Computed values

## hexagonal La2O3(0001), originally bare, with an adsorbed HF density of 7.5 nm⁻², 1.20 nm² surface cell
r2SCAN+rVV10 results
remark: a rebuilt layer, which a real surface needn't reach
mean net Bader charge before modification, lifted surface O atoms bonded to 1 added H atoms: -1.43 e
mean Bader charge after the modification, lifted surface O bonded to 1 H of the added atoms: -1.32 e
average length on the unmodified surface of the back bonds to La that stay intact, for surface O later lifted and bonded to 1 added H: 2.720 Å
d_avg of uncleaved oxygen–lanthanum back bonds once the surface is modified (lifted surface O carrying 1 added H): 2.636 Å

## amorphous In-Zn mixed oxide with a molar In-to-Zn ratio of 1:2, O atom (bonded to 2 In and 2 Zn; 3.99 Å from the defect) at interstitial H (charge +1; as a hydroxyl; nearest metals Zn at 2.5 Å, Zn at 2.6 Å, Zn at 2.6 Å, Zn at 2.7 Å and Zn at 2.9 Å)
r²SCAN results
remark: not checked against measurements; a learned potential made the glass; without the cell's charged background, about 0.2 eV higher per unit of positive charge; with the core hole its sign may differ
O 1s binding energy shift without final-state effects, relative to the O average in the defect-free film: -0.13 eV
initial-state ΔBE(O 1s) vs. the same atom without the defect: 0.00 eV

## fluorinated (-111) facet of m-HfO2 carrying 18.3 F per nm², one impact of a neutral 25 eV Ar atom, incident at 30° from the normal, on a line that passes 1.72 Å from F 1.0 Å above the top and 1.09 Å from Hf 0.5 Å below the top, slab at 0 K
r2SCAN molecular dynamics results
remark: one trajectory, not a mean
kinetic energy of the retained atoms at the end of the 252 fs run: 7.63 eV
final ΔE_pot (t = 252 fs): 9.74 eV
dissipated energy E_diss from damping that mimics the surrounding solid (end of run, 252 fs): 5.27 eV

## HfSiO4 (I41/amd), P on Si's site next to interstitial H, charge -2, atom: P with 3 O at 1.57 to 1.60 Å and 1 Si at 2.30 Å, part of the defect
PBEsol ΔSCF on r2SCAN geometries results
remark: such values missed their lab check, which had only other elements
P 2p BE shift referenced to the phosphorus-on-silicon defect with charge +1: -2.85 eV

## GaN(0001) with 0.75 ML OH and 0.25 ML H2O on the uppermost Ga atoms (ML per top Ga), reaction O-H* + AlMe3 → O-AlMe2* + CH4 (first ligand exchange), 1.05 nm² surface cell
r2SCAN+rVV10 results
remark: not checked against measurements; other bonds change too; the polar slab has an unscreened field
E_ads before reaction (negative = bound): -1.38 eV

## HF2⁻ + NH4⁺ cleavage of SiF3-H at its Si-H bond in water, extra explicit H2O: 3, etchant: 1 mol/L, preassociated, mechanism: associative, path: alternative to lowest found
r2SCAN-D4/SMD//B3LYP-D4 results
remark: this method missed its lab check; rough, as a constrained structure stands in for a saddle
ΔG‡ at 25 °C (maximum rise in G from the reactants or any prior minimum): 32.7 kJ/mol

## hydrogen-passivated Si(100)-2×1 surface with one hydrogen atom on each dimer atom, etch step H(g) → H (on the site's neighbour Si), with the surface's Si-Si parted (the first reaction of H• near the Si-Si back bond of (*Si)2(*SiH)SiH; biaxially strained by +2%), 1.23 nm² surface cell
r2SCAN+rVV10 results
remark: not checked against measurements
energy change on forming the product from the separated reactants: -1.05 eV

## the gas-phase ligand exchange SiH(N(CH3)2)3 + Zn(C2H5)2 → SiH(CH2CH3)(N(CH3)2)2 + Zn(N(CH3)2)(C2H5)
PBE0-D3(BJ)//ωB97X-D3(BJ) results
remark: not checked against measurements
reaction enthalpy ΔHr (298 K): 29.4 kJ/mol